First-principles data

Formula & Case & Method & Remark & Result \\
\hline
oxygen vacancy near the interface between Al$_{2}$O$_{3}$ and Ga-terminated GaAs(001) & 0.1 Å into the amorphous Al2O3 from interface 2, the lower cation-terminated (001) face of GaAs against Al2O3, at a site bonded to 1 Al + 2 Ga & r²SCAN & one site in one model; a lower structure may be missing; the same calculation in HSE06 missed its lab check & transition level above valence band of GaAs (+2/0) 0.02 eV \\
HfO$_{2}$/GaAs(110) interface with a nearby oxygen vacancy & 4.2 Å into the amorphous HfO2 from interface 1, the upper (110) face of GaAs against HfO2, at a site bonded to 4 Hf & TASK & one site in one model; a metastable level in HSE06; includes a wider rearrangement of the stack; not converged with the cell's size; the same calculation in HSE06 missed its lab check & transition level above valence band of GaAs (+1/0) 0.19 eV \\